Calculated properties

Zr5Tl (Amm2) by r2SCAN → E_form -0.03 eV/atom
La2Pd4Pt2Ga (C2/m) by PET-OMat-S (machine-learned potential) → E_form -0.88 eV/atom
ordered Cr3Sn0.5Si0.5 (P3) by r2SCAN → E_form 0.18 eV/atom
ordered CdHf0.5Zr0.5N2 (Imma), ordered, space group Imma, 46% unlike pairs by PBEsol → E_form -0.81 eV/atom
ordered Mg0.5Zn0.5Se (Pmc21) by HSE06 → E_form -1.13 eV/atom
imiterite (Ag2HgS2) (P21/c) by PBEsol → E_form -0.09 eV/atom
BiSb5Te9 (P3m1) by r²SCAN+D3(BJ) → E_form -0.15 eV/atom
V2Mo3 (R-3m) by LDA → E_form -0.13 eV/atom
C6H6Te6 (P21/c) by PBEsol+D3(BJ) (remark: doubtful: it includes the strain energy of another functional's geometry) → E_form 0.38 eV/atom
MnCo6 (C2/m) by HSE06 (remark: doubtful: it includes the strain energy of another functional's geometry) → E_form -0.01 eV/atom
La4AgS7 (C2/m) by PBEsol → E_form -1.81 eV/atom
LiF2H (R-3m) by r²SCAN+rVV10 → E_form -2.51 eV/atom; vs lab value: formation enthalpy -225.22 kcal/mol (298 K)
ScZr4TiGe4 (P4/m) by HSE06 → E_form -0.88 eV/atom
BeCu2SnSe4 (Aem2) by PET-OMat-S (machine-learned potential) → E_form -0.34 eV/atom
alpha-Zn2V2O7 (C2/c) by HSE06 → E_form -2.14 eV/atom
KSmO2 (R-3m) by PBEsol → E_form -2.57 eV/atom
FrK2AgAu2Sb2 (C2/m) by HSE06 → E_form -0.49 eV/atom
Au4Sn (I4/m) by PBEsol → E_form -0.06 eV/atom
Nb2Cr3Mo (R-3m) by HSE06 → E_form 0.57 eV/atom
chalcopyrite AgAlS2 by r2SCAN → E_form -0.92 eV/atom
TaVGe (I4/mmm) by LDA → E_form -0.40 eV/atom
ZrPtSe2Te2 (Cm) by rev-vdW-DF2 → E_form -0.72 eV/atom
BaAg2 (P6/mmm) by RPA@r²SCAN → E_form -0.25 eV/atom
Pd4InSn2Sb (Pmm2) by PBEsol → E_form -0.47 eV/atom